{"formula": "K4O17Pa3Si4", "sg": "C2/m", "xc": "r2SCAN", "energy of formation [eV per atom]": -3.15}
{"formula": "tristrontium diantimonide", "sg": "I-42d", "xc": "r2SCAN+rVV10", "energy of formation [eV per atom]": -1.24}
{"formula": "AsGeNaSe3", "sg": "P21/m", "xc": "r2SCAN+rVV10", "energy of formation [eV per atom]": -0.45}
{"formula": "C8H8Cl2CuN4O8", "sg": "C2/c", "xc": "r2SCAN+rVV10", "energy of formation [eV per atom]": -0.06}
{"formula": "Am2B2MgO6", "sg": "C2/m", "xc": "r2SCAN", "energy of formation [eV per atom]": -2.86}
{"formula": "Au2GaMgSr", "sg": "I-4m2", "xc": "r2SCAN", "energy of formation [eV per atom]": -0.66}
{"formula": "F6Ga2H2Mg", "sg": "P-3m1", "xc": "r2SCAN+rVV10", "energy of formation [eV per atom]": -2.40}
{"formula": "LiTl2PSe4", "sg": "I-4", "xc": "r2SCAN+rVV10", "energy of formation [eV per atom]": -0.53}
{"formula": "V4Al5", "sg": "I4/mmm", "xc": "r2SCAN", "energy of formation [eV per atom]": -0.24}
{"formula": "CoIrPtTa", "sg": "Pmmm", "xc": "r2SCAN", "energy of formation [eV per atom]": -0.57}
{"formula": "NaYZrS4", "sg": "P2/m", "xc": "r2SCAN", "energy of formation [eV per atom]": -1.95}
{"formula": "Sc5ZrCu4", "sg": "P4/mmm", "xc": "r2SCAN", "energy of formation [eV per atom]": -0.20}